First-principles data

- GaP (gallium phosphide) in F-43m, knocked-on phosphorus atom, primary knock-on atom with 4 bonds to Ga, given 15.7 eV of kinetic energy roughly 3° from [110], 33° from head-on with a bonded neighbor, aimed 0.2 Å wide of the P atom 3.9 Å ahead, one 144-atom simulation at 0 K: r2SCAN molecular dynamics kinetic energy of the primary knock-on atom at 3.43 fs 14.90 eV, kinetic energy of the primary knock-on atom at 5.79 fs 13.34 eV, kinetic energy of the primary knock-on atom at 8.31 fs 10.91 eV, kinetic energy of the primary knock-on atom at 12.7 fs 7.48 eV, kinetic energy of the primary knock-on atom at 17.69 fs 7.59 eV, kinetic energy of the primary knock-on atom at 25.9 fs 6.71 eV
- GaSb (gallium antimonide) in F-43m, knocked-on antimony atom, PKA coordinated by 4 Ga, 144-atom supercell, 0 K, recoil direction [-0.2 -1 -0.57], 29° from the direction to a bonded neighbor, impact parameter 1.3 Å with the Ga atom 2.3 Å ahead, single trajectory, PKA energy 14.3 eV: r2SCAN molecular dynamics kinetic energy of the primary knock-on atom at 7.58 fs 13.62 eV, kinetic energy of the primary knock-on atom at 10 fs 13.07 eV, kinetic energy of the primary knock-on atom at 15.01 fs 11.44 eV, kinetic energy of the primary knock-on atom at 23.38 fs 7.97 eV, kinetic energy of the primary knock-on atom at 33.57 fs 5.51 eV, kinetic energy of the primary knock-on atom at 52.34 fs 3.95 eV